Calculated properties

Si substituting for Al at the Σ5 (310)[001] symmetric tilt grain boundary in θ-CuAl2, 1.1 solute atoms per nm² by DFT (PBEsol) (remark: not checked against measurements; may include another fault beside the boundary) -> segregation energy from the same sort of site in bulk CuAl2 (negative if bound) (most stable site) -0.21 eV